First-principles data

With DFT (PBE), we obtain for ZnSiN2 [R-3m] (strained +3.6% in shear between [0001] and [11-20]) a calculated direct band gap of 2.397 eV.
Calculations on Fe3Co4Pt [I4/mmm] with DFT (PBEsol) yield a net spin moment of 1.87 Bohr magnetons per atom.
With DFT-LDA, we obtain for ZrS2 [P-3m1] a mh* (harmonic average over directions) of 0.583 m_e.
With PBE+U, we obtain for TiSiO4 [Cmmm] a V/N of 9.5 Å³/atom.